formula & symmetry & functional & remark & enthalpy of mixing ΔH$_{mix}$ with respect to pure Fm-3m zirconium and Fm-3m aluminum [meV/atom] \\
\hline
Zr-Al compound ZrAl & P4/mmm, no. 123 & PET-MAD-S 1.6 (machine-learned potential) & doubtful: the cell and its end members may not have kept one structure & -524.2 \\